First-principles data

crystal & space group & system & method & result \\
\hline
ScWN3 & P21/m & (001) surface, 15.0 Å film & GGA-PBEsol & surface energy σ 1.05 J/m^2 \\
Li2H4O2BrI & Pmm2 & S_O (site 1 of 2), 1 in 8 & AM05 & theoretical widest gap in the density of states around EF 3.879 eV; theoretical E_LUMO − E_HOMO 3.879 eV \\